Calculated properties

LaLiOSe (P4/nmm, #129) / DFT-PBEsol (remark: without LO-TO splitting) / highest optical phonon frequency at Γ: 480 cm-1